| crystal | symmetry | case | method | remark | result |
|---|---|---|---|---|---|
| the gas-phase dissociative electron attachment e⁻ + ZrMeCl3 → ZrCl3⁻ + CH3 | - | - | B2GP-PLYP-D3(BJ)//ωB97X-D3(BJ) | not checked against measurements; a ground state's spin is unsure; spin-contaminated | thermochemical reaction threshold ΔE(0 K) 1.69 eV |
| initially clean monoclinic ZrO2(-111) with 10.5 HCl per nm² adsorbed | - | removal of one surface atom as H2O(g), 1.33 nm² supercell | HSE06//r2SCAN+rVV10 | not checked against measurements; a rebuilt layer, which a real surface needn't reach; an upper bound | ΔE_rem (minimum over sites found, any ligands supplied by the surface) 0.86 eV |
| reaction Ta(CH3O)5(g) + Si2H6(g) → TaSi2(s) + 5 CO(g) + 21/2 H2(g) | - | - | r2SCAN+rVV10//rev-vdW-DF2 | this method missed its lab check, putting depositions too far uphill | E_elec(products) − E_elec(reactants) 11.01 eV; Gibbs free energy change at 200 °C for gaseous reactants and products each at 1 bar 1.01 eV; Gibbs free energy change at 300 °C for gaseous reactants and products each at 1 bar -0.66 eV; Gibbs free energy change at 400 °C for gaseous reactants and products each at 1 bar -2.34 eV |
| 4H-SiC | #186 | point defect Ti_i, net magnetization 0 μB (q = +4), 1 μB (q = +3) | DFT-r2SCAN | an unsure charge correction; one charge would lose its carrier to a band; such energies were too low in their lab check | vertical emission energy for recombination of a conduction band electron with the defect in charge state +4 2.25 eV; vertical photoionization energy for hole emission from charge state +4 0.36 eV |
| atomic Cl adsorbed on Al-terminated θ-CuAl2(001) precovered with 21.9 Cu per nm² | - | 1.46 nm² cell | optB88-vdW//rev-vdW-DF2 | the same calculation in rev-vdW-DF2 missed its lab check on clean surfaces; the surface itself rearranges; the layer rearranges into a lower form than its reference; the layer has a lower arrangement that the search missed; the layer is metastable | surface binding energy of the adsorbate, E_b (negative if bound) -3.83 eV; change in adsorption energy relative to the clean surface (positive = weaker binding) 0.10 eV |
| a-Ga-Zn-O (cation ratio Ga:Zn = 5:1) | - | Ga atom (neighbours O at 1.81, 1.84, 1.86 and 1.94 Å; nearest metal Ga at 3.06 Å; 3.1 Å from the defect) at an O vacancy (charge +1; the missing O was bonded to 2 Ga and 2 Zn; nearest metals Ga at 2.0 Å, Ga at 2.1 Å, Zn at 2.5 Å, Zn at 2.7 Å and Ga at 3.1 Å) | LAK on r2SCAN geometries | a learned potential made the glass; this form is never the stable one in HSE06 | s-projected atomic spin population (PAW sphere) 0.006 electrons; p component of the local spin magnetization in the PAW sphere 0.003 electrons; d component of the site-projected spin magnetisation (PAW sphere) 0.001 electrons |
| β-Si3N4(0001) with 6.0 NH2/nm² and 6.0 NH/nm² | - | loss peak (mostly the N-H stretch of weakly hydrogen-bonded NH bonded to two Si) in the infrared difference spectrum (after less before, reacting groups only, field normal to the surface, 20 cm-1 line width) of the step N-H* + Hf(OMe)4 → N-Hf(OMe)3* + MeOH, 1.5 nm² surface cell | r2SCAN+rVV10 | such values missed their lab check in r2SCAN+rVV10; the product may have lower forms | harmonic vibrational frequency 3392 cm-1 |
| two-atom system of uncharged As and Lu in free space | - | lowest-energy electronic solution found, vs. two non-interacting atoms | scalar-relativistic r2SCAN | not checked against measurements | interaction energy ΔE_int at 0.35 Å 8151.0 eV; interaction energy ΔE_int at 0.4 Å 5503.8 eV; interaction energy ΔE_int at 0.45 Å 3854.9 eV; interaction energy ΔE_int at 0.5 Å 2772.1 eV; interaction energy ΔE_int at 0.6 Å 1481.7 eV; interaction energy ΔE_int at 0.7 Å 812.5 eV |